Computed values

r²SCAN+D4 run on tetragonal zircon bismuth vanadate [I4_1/amd] finished: ρ = 6.31 g/cm^3, decomposition energy (negative if stable) = 11 meV atom⁻¹ [lab value: density = 6.25 g/cm³ (dreyerite, X-ray)]
r2SCAN run on Cu3Au-type MnNi3 finished: α_V/3 at 300 K (r2SCAN, full QHA) = 12.0 ×10⁻⁶ K⁻¹, percentage of the positive CTE contribution offset by negative-Grüneisen modes at 300 K (r2SCAN) = 0.00 %, Young's modulus times the square of the r2SCAN mean linear thermal expansion coefficient at 300 K = 32.7 J/(m³ K²)
r2SCAN run on (211)-oriented tetragonal B4DyNi surface [I4/mmm], ISPIN = 1 finished: surface energy σ = 2.4 J/m2
r2SCAN run on CsZnAlAs2 [I-4m2] finished: E_f = -0.6 eV atom⁻¹
r²SCAN+rVV10 run on hexagonal tungsten sulfoselenide (WSeS) [P-6] finished: cell volume per atom = 20 Å^3/atom
linear response in r²SCAN run on Sr4Pt5Cd [C2/m] finished: electron-phonon coupling constant λ (r2SCAN) = 0.51
r²SCAN+U run on LaMoO4 [C2/c] (remark: without scattering by spins) finished: lattice thermal conductivity along the a axis at 300 K from the Boltzmann transport equation with r2SCAN+U = 3.12 W m-1 K-1, b-axis lattice thermal conductivity κ_l at T = 300 K from Boltzmann transport theory at the r²SCAN+U level = 2.58 W m-1 K-1, r²SCAN+U Boltzmann transport lattice thermal conductivity κ_lat along [001] at 300 K = 3.38 W m-1 K-1, r2SCAN+U Boltzmann-transport lattice thermal conductivity κ_l along the highest-κ direction at 300 K = 3.48 W m-1 K-1, r2SCAN+U BTE mean phonon thermal conductivity at 300 K neglecting phonon-isotope scattering = 3.07 W m-1 K-1
r2SCAN run on (210)-oriented cubic Ba4Nb3O12Sc surface [Im-3m] finished: electron work function = 1.6 eV
r2SCAN run on trigonal Ni4O9Ta2 [P-3c1], temperature: 300 (remark: without scattering by spins) finished: maximum directional lattice thermal conductivity at 300 K from the Boltzmann transport equation with r2SCAN = 8.08 W m-1 K-1, r2SCAN-BTE orientationally averaged lattice thermal conductivity at 300 K in the isotopically pure limit = 8.13 W m-1 K-1, a-axis lattice thermal conductivity at 300 K (r2SCAN, phonon BTE) = 8.08 W m-1 K-1, κ_L along b at 300 K (r2SCAN, phonon BTE) = 8.08 W m-1 K-1, lattice thermal conductivity κ_L in the c direction at 300 K from the phonon BTE with the r2SCAN functional = 8.02 W m-1 K-1
r2SCAN run on WC-type zirconium monosulfide finished: volume-normalized absorption cross-section of a small spherical particle in water, averaged over λ = 400–700 nm = 13.2 μm² per μm³
Boltzmann equation in PET-OMat, on a structure that the potential relaxed and DFT didn't run on BaGd2Ge3O10 [P21/m], temperature: 300 finished: Tr(κ_L)/3 at 300 K (BTE, ML interatomic potential) = 2.30 W m-1 K-1, directionally averaged lattice thermal conductivity κ_L of the isotopically pure crystal at 300 K from the phonon BTE with an ML potential = 2.31 W m-1 K-1, average fractional linewidth Γ/ω at T = 300 K from the phonon BTE with an ML potential = 2.26 %, off-diagonal share of the lattice thermal conductivity at 300 K in an MLIP-based BTE calculation = 14.49 %, relative contribution of four-phonon processes to the scattering of heat-carrying modes at 300 K, from the Boltzmann transport equation with a machine-learned potential = 7.0 %, MFP below which phonons contribute 50% of κ_lat at 300 K (ML potential, BTE) = 21.2 nm
r²SCAN+rVV10 run on tetragonal F10Mn3O2Rb4Zr [P4/mmm] finished: shear elastic modulus = 45 GPa, E = 116 GPa
PBEsol run on NaCl-type indium monotelluride finished: bulk modulus K = 49 GPa [lab value: bulk modulus = 69.7 GPa (6-coordinate)]
r2SCAN run on (100)-oriented orthorhombic ClFGe surface [Pnma] finished: surface energy σ = 0.1 J/m2
r²SCAN+rVV10 run on tetragonal BeMgS4Si [I-4] finished: shear elastic modulus = 26 GPa, E = 67 GPa
r2SCAN run on tetragonal AlGa4Mg2 [I4/mmm] finished: ρ = 4.50 g/cm^3, decomposition energy (negative if stable) = 19 meV atom⁻¹, cohesive energy = 2.73 eV atom⁻¹, electronic DOS g(E_F) = 0.24 per eV per atom